crystal; space group; case; method; remark; result
Pb4SnSTe4; I4/mmm; -; PET-OMAD-S (machine-learned potential); without LO-TO splitting; highest optical phonon frequency at Γ 202 cm⁻¹
Ga2CuGeO5; P3m1; -; BEEF-vdW; -; theoretical band-gap energy 0.00 eV
AuInS2; P4_2/m; -; RPA@r2SCAN; -; ΔHf -0.44 eV per atom
LaRu2Zn2C; P4/mmm; -; PBEsol+SOC; -; N(E) within ~0.2 eV of EF 0.505 states/eV per atom
GaBSi4As2; I-4; -; PBEsol; -; ΔHf 0.03 eV per atom
Pb3SnS2Se2; Pmm2; under uniaxial strain of +1.5% in the [100] direction; HSE06; -; "lattice parameter a 4.316 Å; lattice parameter b 6.043 Å; c 8.516 Å; mass density 7.194 g/cm3; average nearest-neighbour interatomic distance 2.942 Å; shortest bond length from Pb to its first coordination sphere 2.962 Å"
SnInO4; I-4m2; (110) biaxial strain, ε = -1.2%; PBEsol; -; "N(E) within ~0.2 eV of EF 1.153 states/eV per atom; E_strain 1.173 meV/atom; average in-plane stress (tensile positive) -1.036 GPa"
Cs6BiSbSe6; R3m; -; TASK; -; "strong optical absorption onset E_onset at 10 μm⁻¹ 3.382 eV; optical reflectance for 589 nm light 11.77 %; 589 nm refractive index 2.045; extinction coefficient at 589 nm 0.000; 193 nm refractive index 2.265; extinction coefficient at 193 nm 0.923"
MgZn3Se4; P-43m; on the lattice of MgZn3Po4; HISS; -; CBM effective mass 0.13 m_e
La3S4; I-43d; -; r2SCAN; -; N(E) within ~0.4 eV of EF 0.642 states/eV per atom
CaFeCoC2; I-4m2; -; r2SCAN; -; compression modulus 143 GPa
CdZn4S2Se3; Imm2; -; Stillinger-Weber (force field); -; "Hill shear modulus 33.57 GPa; E_VRH 87.15 GPa; Poisson's ratio (Voigt–Reuss–Hill average) 0.298; polycrystalline longitudinal sound velocity 4.853 km/s; speed of sound (shear waves, polycrystal) 2.603 km/s; Debye temperature from elastic constants 306.0 K"